DFT results

r2SCAN+rVV10 predicts that NiMo (P-6m2, No. 187) (remark: without LO-TO splitting) has an ω_max(Γ) of 264 cm-1. PBEsol predicts that LiS (P6₃/mmc, No. 194) has a wavenumber of the lowest-lying optical phonon at the Brillouin zone centre (negative if imaginary) of 53.20 cm-1. r2SCAN predicts that InAl₂BP₄ (P3m1, No. 156) (+0.75% uniaxial strain along [0001]) has a strain energy of 0.681 meV atom⁻¹ and an applied uniaxial stress (σ > 0 for tension) of 1.539 GPa. PBEsol+D3 predicts that CdP₂ (P4₃2₁2, No. 96) (on the lattice of ZnP2) has a calculated energy band gap of 1.21 eV. In experiments on unstrained CdP2 (phase not stated), the band gap is 2.02 eV. r2SCAN predicts that Sn7Si5 (P3m1) has a N(E) within ~0.4 eV of E_F of 0.108 states/eV per atom. PBE gives Ge15Si (Pm) (at 1 GPa) (remark: doubtful: so small a gap may close between the k-points) a calculated energy band gap of 0.05 eV. MACE-MPA-0 (machine-learned potential) predicts that Pb3HfZrSnO9 (P3m1) has a compression modulus of 124 GPa. MACE-MPA-0 (machine-learned potential) gives GaAlO₃ (R3m, No. 160) (+1% biaxial strain in the (0001) plane) a V/N of 10.1 Å^3/atom. PBE predicts that NaLi₂CuTiSe₄ (P-42m, No. 111) (-3% biaxial strain in the (001) plane, other dimensions held) has a strain energy of 9.307 meV atom⁻¹ and a mean in-plane normal stress in the tension-positive convention of -2.047 GPa. GW (G0W0@PBE) predicts that fluorite TiO2 (Fm-3m) has a calculated energy band gap of 2.30 eV. Experimentally, TiO2 (anatase, I41/amd) has a band gap of 3.2 eV. HSE06@PBE gives In3AlAs4 (Cm) (-0.5% biaxial strain in the (001) plane) a calculated energy band gap of 0.88 eV. PBE gives FeTaO4 (F222) a volumetric mass density of 6.608 g/cm^3, an average nearest-neighbour interatomic distance of 1.986 Å, a unit-cell parameter a of 5.474 Å, a b-axis length of 5.475 Å, a length of lattice vector c of 10.09 Å and an average distance from the Ta site to its 6 nearest neighbors of 1.985 Å.